| compound | symmetry | system | functional | remark | result | expt. |
|---|---|---|---|---|---|---|
| Ba4KSb3O | I4/mcm, No. 140 | +2% [001] uniaxial strain, lateral dimensions fixed | PW91 | - | calculated lowest direct band-gap energy E_dir 1.136 eV | - |
| spinel nickel cobalt sulphide | - | uniaxial strain ε = +1.5% along [001] | PET-OMat-S (machine-learned potential) | - | mean atomic volume 14.6 Å³ per atom | - |
| PdNi3 intermetallic | R-3m, No. 166 | spin polarization neglected | LAK | doubtful: it includes the strain energy of another functional's geometry | energy with respect to the ferromagnetically initialized state 280.9 meV per Ni atom | - |
| spinel trisilicon tetranitride | - | - | revTPSS | - | electron band mass 0.38 m_e | Si3N4 (amorphous): electron mass = 0.5 m_e (film, approximate value) |
| W2CoNi intermetallic | Fm-3m, No. 225 | at 6 GPa | DFT (PBEsol) | - | mean atomic volume 12.7 Å³ per atom | - |
| ordered Ga0.6In0.4Sb | R3m, No. 160 | - | PET-OMAD-S (machine-learned potential) | - | VRH shear modulus G 22.53 GPa; aggregate Young's modulus Y (VRH) 57.86 GPa; C11 77.82 GPa; C12 28.44 GPa; C13 25.36 GPa; C33 88.04 GPa | - |
| ordered Cd0.5Zn0.5Te | P3m1, No. 156 | - | HSE06@PBE | - | calculated band gap 1.60 eV | - |
| CdZnSi2O6 | R3 | - | DFT (PBEsol) | - | mean atomic volume 9.8 Å³ per atom | - |